Pt2Co3Rh5Ni6 (space group Fmm2) by r²SCAN+rVV10 (remark: doubtful: it includes the strain energy of another functional's geometry) => energy relative to the composition-weighted average of PtCo₄Ni₃ and PtRh₄Ni₃ in their Pmm2 forms -1.415 meV atom⁻¹